DFT results

| Crystal | System | Method | Remark | Result |
|---|---|---|---|---|
| Zr + Re system (two neutral atoms in free space) | lowest state identified, atoms colliding head-on, vs. initial relative kinetic energy | scalar-relativistic ωB97M-V | not checked against measurements | closest-approach distance at 300 eV 0.939 Å; closest-approach distance at 1000 eV 0.706 Å; closest-approach distance at 3000 eV 0.520 Å |
| Ti + Xe system (two neutral atoms in free space) | lowest state identified, atoms colliding head-on, vs. initial relative kinetic energy | scalar-relativistic CCSD(T) | not checked against measurements; less sure, as one determinant describes the pair poorly | closest-approach distance at 3 eV 2.183 Å; closest-approach distance at 10 eV 1.822 Å |
| Mn + Cu system (two neutral atoms in free space) | lowest state identified, atoms colliding head-on, vs. initial relative kinetic energy | scalar-relativistic PBE0 | not checked against measurements | closest-approach distance at 1000 eV 0.523 Å; closest-approach distance at 3000 eV 0.3695 Å |
| Nb + In system (two neutral atoms in free space) | lowest state identified, atoms colliding head-on, vs. initial relative kinetic energy | scalar-relativistic CCSD(T) | not checked against measurements; less sure, as one determinant describes the pair poorly | closest-approach distance at 10 eV 1.772 Å |
| an isolated pair of neutral H and Sn atoms | lowest electronic state found, head-on collision, by centre-of-mass energy | scalar-relativistic Hartree-Fock | not checked against measurements | closest-approach distance at 1 eV 1.291 Å; closest-approach distance at 3 eV 1.192 Å; closest-approach distance at 10 eV 1.005 Å; closest-approach distance at 30 eV 0.773 Å; closest-approach distance at 100 eV 0.528 Å; closest-approach distance at 300 eV 0.3551 Å |
| Na + Cs system (two neutral atoms in free space) | lowest state identified, atoms colliding head-on, vs. initial relative kinetic energy | scalar-relativistic CCSD(T) | not checked against measurements | closest-approach distance at 1000 eV 0.526 Å |
| Rh + La system (two neutral atoms in free space) | lowest state identified, atoms colliding head-on, vs. initial relative kinetic energy | scalar-relativistic LDA | not checked against measurements | closest-approach distance at 1 eV 1.635 Å; closest-approach distance at 3 eV 1.603 Å; closest-approach distance at 10 eV 1.520 Å; closest-approach distance at 30 eV 1.382 Å; closest-approach distance at 100 eV 1.174 Å; closest-approach distance at 300 eV 0.962 Å |
| an isolated pair of neutral N and Ga atoms | lowest electronic state found, head-on collision, by centre-of-mass energy | scalar-relativistic ωB97M-V | not checked against measurements | closest-approach distance at 1000 eV 0.3796 Å; closest-approach distance at 3000 eV 0.2354 Å |
| Xe + Tl system (two neutral atoms in free space) | lowest state identified, atoms colliding head-on, vs. initial relative kinetic energy | scalar-relativistic Hartree-Fock | not checked against measurements; lacks spin-orbit coupling, which matters here | closest-approach distance at 1 eV 2.843 Å; closest-approach distance at 3 eV 2.450 Å; closest-approach distance at 10 eV 2.032 Å; closest-approach distance at 30 eV 1.679 Å; closest-approach distance at 100 eV 1.333 Å |
| Rh + Lu system (two neutral atoms in free space) | lowest state identified, atoms colliding head-on, vs. initial relative kinetic energy | scalar-relativistic CCSD(T) | not checked against measurements; less sure, as one determinant describes the pair poorly | closest-approach distance at 1 eV 1.683 Å; closest-approach distance at 3 eV 1.637 Å; closest-approach distance at 10 eV 1.527 Å; closest-approach distance at 30 eV 1.365 Å; closest-approach distance at 100 eV 1.143 Å; closest-approach distance at 300 eV 0.932 Å |
| Sr + Te system (two neutral atoms in free space) | lowest state identified, atoms colliding head-on, vs. initial relative kinetic energy | scalar-relativistic ωB97M-V | not checked against measurements | closest-approach distance at 1000 eV 0.700 Å; closest-approach distance at 3000 eV 0.4916 Å |
| F + Au system (two neutral atoms in free space) | lowest state identified, atoms colliding head-on, vs. initial relative kinetic energy | scalar-relativistic MP2 | not checked against measurements | closest-approach distance at 1000 eV 0.511 Å; closest-approach distance at 3000 eV 0.3476 Å |